A15 Mo3Si (Pm-3n, #223) by MS2 -> enthalpy of formation -0.25 eV atom⁻¹; vs experiment: formation enthalpy -27.82 kcal/mol, or -0.3016 eV/atom (298 K)
Ag3Sn4(001) surface (C2/m, #12), film thickness 11.1 Å by DFT (PBEsol) -> work function φ 4.21 eV
MoRu2Ni (P4/mmm, #123), neutral missing Ni atom (VNi), simulation box of 32 atoms by DFT (r2SCAN) -> mean outward displacement of first-shell atoms from the defect site -0.018 Å, greatest distance moved by any host atom 0.053 Å
Cs2Ga2P2O (C2/m, #12) by DFT (PBEsol) (remark: doubtful) -> static dielectric constant 11.9
ordered PbSe0.4Te0.6 (Fmmm, #69), In replacing Pb (InPb) (next to 5 Se and 1 Te), 1/15 substitution by DFT (PBEsol) -> substitutional energy 0.51 eV
LiCaGaN2(010) surface (P21/c, #14), film thickness 3.4 Å by hybrid DFT (HSE06) -> surface energy 1.28 J m-2
Ba2CuO4(001) surface (I4/mmm, #139), film thickness 6.4 Å by rev-vdW-DF2 (remark: doubtful: it includes the strain energy of another functional's geometry) -> surface energy 0.49 J m-2
PbCd2Se3(010) surface (C2/c, #15), film thickness 6.2 Å by MACE-MPA-0 (machine-learned potential) -> surface energy 0.32 J m-2
CsMg2Zn2As3 (P-4m2, #115), neutral Ar interstitial (Ar_i), vs. pure elements, 32 atoms/cell by PET-OMat-S (machine-learned potential) -> E_form 2.02 eV
LaLu3O4Bi4S8 (I4mm) by rev-vdW-DF2 -> alloy formation enthalpy from the P4/nmm parent compounds LuOBiS2 and LaOBiS2 5.359 meV/atom
Mn5Co6Ge (Immm, #71), neutral Ge antisite on the Mn site (GeMn) (site 2 of 3), simulation box of 24 atoms by DFT (r2SCAN) -> mean outward displacement of first-shell atoms from the defect site -0.009 Å, greatest distance moved by any host atom 0.057 Å
La10In3Sb3 (P-62m, #189), neutral missing In atom (VIn), vs. pure elements, 32 atoms/cell by PET-OMat-S (machine-learned potential) -> E_form 1.93 eV
Sr2Pd4PSb3 (P-4m2, #115), Bi replacing Sb (BiSb) (4-fold site), 1/12 substitution by HISS -> average DOS within approximately ±0.4 eV of the Fermi level 0.382 states/eV per atom
scheelite-type CsTcO4(001) surface, film thickness 13.9 Å by hybrid DFT (HSE06) -> calculated bandgap 5.28 eV
Al5InAs6 (P31m, #157) by HISS -> calculated bandgap 2.56 eV
ordered Ge0.75Si0.25(010) surface (Pmm2, #25), hydrogen-terminated film, 13.0 Å thick by r2SCAN+D3(BJ) -> calculated bandgap 0.72 eV
Rb2CaBr4 (C2/m), (110) surface, 8.2 Å film by DFT (r2SCAN) -> VBM depth below vacuum 6.54 eV
Ti3Pt (Pm-3n, #223), Ag replacing Ti (AgTi), 1/24 substitution by hybrid DFT (HSE06) -> substitutional energy 0.92 eV
Sc2AlSi2(100) surface (P4/mbm, #127), film thickness 9.8 Å by TM (remark: doubtful) -> average DOS within approximately ±0.2 eV of the Fermi level 0.624 states/eV per atom
BaSbAs2 (C2/m) by vdW-DF3-opt2 -> average DOS within approximately ±0.4 eV of the Fermi level 0.189 states/eV per atom
AgInSe2 (Pna21), (100) surface, 3.7 Å film by hybrid DFT (HSE06) -> E_vac − E_CBM 3.43 eV
BaCaGe (Pnma), Bi substituting for Ca, 1 in 8 by DFT (PBEsol) -> substitutional energy 0.44 eV
Mg2CdTe3 (Cc), (010) surface, 20.5 Å film by DFT (r2SCAN) -> surface energy 0.33 J m-2
Sr2MgPt4Ga3 (P-4m2, #115), neutral missing Ga atom (VGa) (8-fold site), simulation box of 40 atoms by DFT (PBEsol) -> average DOS within approximately ±0.4 eV of the Fermi level 0.409 states/eV per atom
Rb2SiS3 (C2/m), substitutional potassium on the rubidium site (5-fold site), 1 out of 12 by MS0 (remark: doubtful: it includes the strain energy of another functional's geometry) -> substitutional energy 0.08 eV
CaLaCuSe2Te (Cmcm, #63), neutral Cu antisite on the Te site (CuTe), simulation box of 36 atoms by DFT (r2SCAN) -> greatest distance moved by any host atom 0.190 Å
ordered SnTe0.5Se0.5 (P4/mmm, #123) by SevenNet-l3i5 (machine-learned potential) -> frequency of the highest optical mode at Γ in the computed cell 88.04 1/cm
ordered Sn0.125Ge0.625Si0.25 (Pmm2, #25), neutral missing Ge atom (VGe) (next to 3 Ge and 1 Si), vs. pure elements, 32 atoms/cell by hybrid DFT (HSE06) (remark: doubtful: it includes the strain energy of another functional's geometry) -> E_form 3.63 eV
CeMo2CSi2 (P4/mmm, #123), neutral missing Si atom (VSi), simulation box of 24 atoms by DFT (PBEsol) -> average DOS within approximately ±0.4 eV of the Fermi level 1.164 states/eV per atom
ordered YSi1.5Ge1.5 (C2/m, #12) by AM05 -> average DOS within approximately ±0.4 eV of the Fermi level 0.354 states/eV per atom
Pb3S2Se (Cm, #8) by r2SCAN+rVV10 -> calculated largest spacing between adjacent energy levels near the Fermi level 0.712 eV, calculated HOMO-LUMO gap 0.712 eV
Ta6Mo(10-11) surface (R-3, #148), film thickness 8.2 Å by HISS -> calculated bandgap 0.00 eV